Computed values

Q: What does PBE+D3(BJ) give for tetragonal Zn2HgPSb in P4mm, tetragonal?
A: The cell volume per atom is 23.1 Å³ per atom.